Simulation summary

Formula & Symmetry & Method & Result \\
\hline
HfTiPd14 & P4/mmm & r2SCAN & formation energy -0.41 eV per atom \\
rhombohedral ordered In$_{0.5}$Al$_{0.5}$As & R3m & r2SCAN+rVV10 & elastic constant (C11) 121 GPa; elastic constant (C12) 43.9 GPa; elastic constant (C13) 36.9 GPa; elastic constant (C33) 133 GPa; elastic constant (C44) 30.9 GPa; elastic constant (C14) -10.7 GPa \\
tetragonal Ag$_2$CuInSe$_4$ & I$\bar{4}$2m & r2SCAN & volume 22.9 Å³ per atom \\
alpha-Y2Si2O7 & P-1 & r2SCAN & hole mass (at 8° from the normal to the ac plane) 8.4 m_e; hole mass (at 7° from a) 30 m_e \\